First-principles data

Formula	Space group	experiment	Theory	Remark	Formation enthalpy [eV/atom]
ordered PbZr0.5Ti0.5O3	Cm	-	vdW-DF2	-	-2.75
Ti3Ru5RhAl3	P4mm	-	DFT-PBE	-	-0.78
Y2GaP3	P-6m2	-	DFT-PBE	doubtful: it includes the strain energy of another functional's geometry	-0.85
ordered PtSi0.25Ge0.75	Pm	-	DFT-PBEsol	-	-0.56
Th2AlH4	I4/mcm	-	DFT-r2SCAN	-	-0.51
PbMgS2	P3m1	-	PET-OMat-S (machine-learned potential)	-	-0.85
Ca4CI4	I4/mmm	-	DFT-r2SCAN	-	-1.19
CrSi2	P6422	formation enthalpy -0.289 eV/atom (298 K, Knudsen effusion mass spectrometry)	PW91	-	-0.28